Computed values

Compound & Symmetry & Case & Theory & Remark & Result \\
\hline
gas-phase reaction InH2(vinyl) → InH3 + C2H2 & - & - & PBE0-D3(BJ) & not checked against measurements & enthalpy of activation, ΔH‡, at T = 298 K for one step 211.7 kJ/mol; entropy of activation at 298 K and 1 bar (one step) -7 J/(mol K) \\
adlayer of MoCp on Mo/Si-terminated tetragonal MoSi2(110) & - & in-plane cell area 1.61 nm² & RPBE//rev-vdW-DF2 & not checked against measurements & mean energy of formation per adsorbate from Mo(s), CH$_4$(g) and H$_2$(g) at 0.6 per nm² 6.20 eV; mean energy of formation per adsorbate from Mo(s), CH$_4$(g) and H$_2$(g) at 1.9 per nm² 6.12 eV; mean energy of formation per adsorbate from Mo(s), CH$_4$(g) and H$_2$(g) at 2.5 per nm² 6.30 eV; mean energy of formation per adsorbate from Mo(s), CH$_4$(g) and H$_2$(g) at 3.7 per nm² 6.69 eV; mean energy of formation per adsorbate from Mo(s), CH$_4$(g) and H$_2$(g) at 4.3 per nm² 6.86 eV \\
amorphous oxide with a metal composition of In:Ga:Zn = 5:1:3 & - & In atom (bonded to 6 O; 3.83 Å from the defect) at an O vacancy holding one H (charge -1; as H on metal; the missing O was bonded to 1 Ga and 2 Zn; nearest metals Zn at 2.0 Å, Zn at 2.0 Å, Ga at 2.1 Å, In at 2.6 Å and Ga at 3.3 Å) & r2SCAN & such values missed their lab check, which had only other elements; a learned potential made the glass; metals trap two of the electrons, and in HSE06 such forms are almost never as stable as charge +1 & ¹¹⁵In C_Q 126 MHz; quadrupolar asymmetry parameter η$_Q$ 0.64 \\
gas-phase dissociative ionization e⁻ + SiF2(SMe) → SiF(SMe) + F⁺ + 2 e⁻ & - & - & B2GP-PLYP-D3(BJ)//ωB97X-D3(BJ) & not checked against measurements & thermochemical reaction threshold ΔE(0 K) 22.00 eV \\
aqueous-phase reaction of Y(OH)$_2$(OYCl$_2$(H$_2$O))(H$_2$O) with H$_2$O$_2$ to give YCl$_2$(OOH)(H$_2$O) and Y(OH)$_3$(H$_2$O) & - & purely implicit solvation in pure water, undissociated molecules at 1 M & DLPNO-CCSD(T)/CBS//B3LYP-D4 plus ωB97M-V/SMD solvation & checked against only a few measurements & Gibbs free energy of reaction at 25 °C 24.4 kJ/mol \\
the aqueous reaction H2O + SiH(GeH3)(SiH3)2 → Si(OH)(GeH3)(SiH3)2 + H2 & - & undissociated molecules at 1 mol/L in pure water, no explicit solvent & ωB97M-V/C-PCM//B3LYP-D4 & checked against only a few measurements & Gibbs free energy of reaction at 25 °C -43.1 kJ/mol \\
wurtzite-structure AlN with 16.7% of its cation sites occupied by Gd & - & (0001)-oriented film at +3% biaxial strain, single Al$_{40}$Gd$_8$N$_{48}$ special quasirandom structure & r2SCAN & not checked against measurements & ε$_{11}$^S (static, ⊥ c) 10.04; static k value along c at fixed strain 12.25 \\
the aqueous oxidation of the Ge-Ge bond of Ge(GeH3)F2-GeH3 (a cluster model of germanium) by peracetic acid & - & 3 further explicit waters, etchant at 1 mol/L, multistep oxidation & LC-ωPBE-D3(BJ)/SMD//B3LYP-D4 & this method missed its lab check; in ωB97M-V/SMD it lies below a neighboring minimum, so is no barrier from that side & ΔG$_{TS1}$ referenced to the separate reactants (Ge–O bond making and H transfer, T = 25 °C) 37.2 kJ/mol \\
the Σ39 (752)[-111] symmetric tilt grain boundary in bcc Nb & - & - & RPBE & the same calculation in r2SCAN missed its lab check & excess energy of the grain boundary per unit area 1.062 J/m² \\
Cu2Al3 & P-3m1 & Cu on Al's site, site of multiplicity 1 and symmetry -3m. & r2SCAN + dilute-defect thermodynamics with r2SCAN vibrations & not checked against measurements & log10 of the equilibrium defect site fraction (per lattice site) at 400 °C, on-stoichiometry -2.9; log10 of the equilibrium defect concentration per lattice site at 400 °C with 0.2 at.% excess Al -3.0; log10 of the equilibrium defect concentration per lattice site at 400 °C with 0.2 at.% excess Cu -2.7 \\
amorphous Al$_2$O$_3$ with 7.2 OH per 100 Å² of surface & - & reaction SiH2Cl2 → SiH2Cl* + Cl*, surface cell area 1.11 nm², p = 10 Pa & transition-state theory on r2SCAN+rVV10 & this method missed its lab check on sticking probabilities; includes a surface proton's move; one patch of a glass that a learned potential made; other bonds change too; the slab has a lower form; with estimated vibrations & log10 of the prefactor of the reaction from the adsorbed state in s⁻¹ at 250 °C 12.7; log10(k/s⁻¹) from the adsorbed state at 250 °C 7.9 \\
bare Si(001) slab with the (2×1) reconstruction & - & band of the umbrella of GeH3 bonded to Ge (one mode per cell) at the reacting site after the step GeH4(g) → GeH3* + H* (at neighbouring atoms of two dimers in one row (bare Si and bare Ge)), in-plane cell area of 2.4 nm² & r2SCAN+rVV10 & not checked against measurements; this method's intensities are noisy on Si and Ge, and weak ones by twofold or more; the product may have lower forms & IR intensity per cell with the field normal to the surface 130 km/mol \\
amorphous phase of AlN & - & one Ne atom, most stable site in a single supercell, center 2.34 Å from the nearest unperturbed host atom, shortest guest–host distance d(Ne–Al) = 2.41 Å, static & r2SCAN+rVV10 & a learned potential made the glass & highest harmonic eigenfrequency of the guest with the glass immobilised 330 cm^-1; harmonic vibrational frequency of the guest's 2nd highest mode with the glass atoms frozen 260 cm^-1; rigid-host harmonic frequency ω of guest mode 3 (in descending order of frequency) 140 cm^-1 \\
the first intermediate in the aqueous cleavage of the B-O bond of B(OH)2-OSi(OH)3 (a cluster model of borosilicate glass) by acid hydrolysis with H3O⁺ & - & 1 further explicit water, etchant at 1 mol/L, associative path; at this point: adduct & B3LYP-D4/C-PCM & - & d(B–O) for the bond to the leaving group 1.432 Å \\
N_O in amorphous In-Ga-Zn-O (In:Ga:Zn = 1:3:2) & - & threefold O site in the pristine host, with Ga at 1.85 Å and In at 2.09 and 2.09 Å & HSE06 & a learned potential made the glass; not checked against measurements, and a related check on crystals missed; a single hole may be bound too weakly; one site in one model & effective correlation energy U -0.19 eV \\
the gas-phase dissociative ionization e⁻ + AlH2(NH3) → AlH(NH3) + H⁺ + 2 e⁻ & - & - & PBE0-D3(BJ)//ωB97X-D3(BJ) & not checked against measurements & thermochemical reaction threshold ΔE(0 K) 16.17 eV \\
missing gallium atom with 3 added H near the interface of amorphous Al$_2$O$_3$ on amorphous InGa$_3$Zn$_2$O$_8$ & - & distance from interface 1 into the amorphous InGa$_3$Zn$_2$O$_8$: 2.2 Å & HSE06 & one site in one model; includes a wider rearrangement of the stack; not checked against measurements & ΔE$_{pass}$ relative to H$_2$ molecules, E$_F$ at mid-gap of a-InGa$_3$Zn$_2$O$_8$ (negative = exothermic) -6.44 eV \\
bixbyite In2O3 & Ia-3 & Zn on In's site next to interstitial H, charge +1, spin 1/2, on the In site with 6 O at a mean 2.19 Å, about C1 symmetry, nucleus: Zn with 4 O at 1.97 to 2.12 Å, part of the defect, 2.61 Å from the atom with the most spin & HSE06 & the isotropic part lacks core polarization & ⁶⁷Zn Fermi contact parameter a -20.3 MHz; ⁶⁷Zn anisotropic hyperfine constant b (A∥ = a + 2b) 1.38 MHz \\
Hf2Pd & I4/mmm & r2SCAN structure & r2SCAN with spin–orbit coupling + Boltzmann transport with a constant mean free path & the same calculation in r2SCAN missed its lab check & apparent charge-carrier density from the modulus of the mean Hall constant at 295 K 4.84 ×10²² cm⁻³; Hall mobility per nanometre of carrier mean free path (T = 295 K) 1.05 cm2/V·s \\
ruthenium metal & #194 & Sc substituting for Ru at the unstable stacking fault for 1/3[1$\bar{1}$00] slip on (0001) & r2SCAN & not checked against measurements; the reference site may not be converged & E$_{seg}$ at the site nearest the fault plane, negative for binding -0.722 eV; change in fault energy per 1% of sites, estimated for a dilute random solid solution -33.0 mJ/m² \\
amorphous oxide with a metal composition of In:Ga:Zn = 4:2:3 & - & O atom (bonded to 1 In, 1 Ga and 2 Zn at 1.84 to 2.41 Å), quenched, defect-free, sample ID 1 & r2SCAN & such values missed their lab check; a learned potential made the glass; the sign means little, as η is near 1 & ¹⁷O quadrupole coupling C_Q (eQV_zz/h) -2.95 MHz; quadrupolar asymmetry parameter η$_Q$ 0.91 \\
zinc-blende gallium(III) arsenide & #216 & Cl at the As position, charge +1, spin 1/2, about C3v symmetry, nucleus: As with 4 Ga at 2.45 Å, 6.16 Å from the atom with the most spin, mean of 3 alike & HSE06 & this charge is never the stable one; the isotropic part lacks core polarization; in a test radical the isotropic part was over 25% off the all-electron value & ⁷⁵As principal hyperfine coupling constant of smallest magnitude 75.2 MHz; ⁷⁵As hyperfine principal component A$_2$ (ordered by magnitude) 76.9 MHz; ⁷⁵As principal hyperfine coupling constant of largest magnitude 94.5 MHz \\
layer of adsorbed SiCl on Ni/Si-terminated NiSi(010) (lattice parameters b < a < c) & - & in-plane cell area 1.16 nm² & RPBE//rev-vdW-DF2 & not checked against measurements; lies above a mixture of thinner and denser layers in rev-vdW-DF2 & E$_f$/adsorbate (mean) at 3.5 per nm², gas references SiH$_4$, HCl and H$_2$ -1.42 eV; E$_f$/adsorbate (mean) at 5.2 per nm², gas references SiH$_4$, HCl and H$_2$ -1.40 eV \\
elementary step CH$_2$CH* → C$_2$H$_2$* + H* at the N/Ti-terminated (100) surface of TiN & - & - & optB88-vdW//rev-vdW-DF2 & the same calculation in rev-vdW-DF2 missed its lab check & forward activation barrier from the adsorbed reactant 1.70 eV \\